DFT results

HSE06 predicts that the complex formed by substitutional nitrogen on the oxygen site and substitutional nitrogen on the oxygen site in magnesium oxide in Fm3̄m (in its lowest form at each charge) (remark: the supercell may bias an open shell's anisotropy; not checked against measurements) has a min. slope of formation energy vs. (001) biaxial tensile strain across orientational variants of the defect, q = +2, EF = VBM of -254 meV/%, a largest (most positive) strain derivative of the formation energy among defect orientations, (001) biaxial tension, charge state +2, Fermi level at the valence band maximum of -181 meV/%, a minimum ∂E_form/∂ε over orientations, uniaxial tension along [110] with lateral relaxation, charge state +2, Fermi level at Ev of -227 meV/% and a strain coefficient of the formation energy (tension positive) for uniaxial loading along [110] with free lateral relaxation, most positive over orientations, charge +2, Fermi level at EV of -16 meV/%.
r2SCAN+rVV10 predicts that a gain peak (mostly the rock of CH3 bonded to O) in the infrared difference spectrum (after less before, reacting groups only, field normal to the surface, 20 cm-1 line width) of the step O-H* + Si(nPr)(OMe)3 → O-Si(OMe)3* + C3H8 on low-cristobalite SiO₂(101) (single-silanol coverage: 4.9 nm⁻²) (1.6 nm² cell) (remark: such values missed their lab check in r2SCAN+rVV10; the product may have lower forms) has a harmonic vibrational wavenumber ν̃ of 1207 1/cm.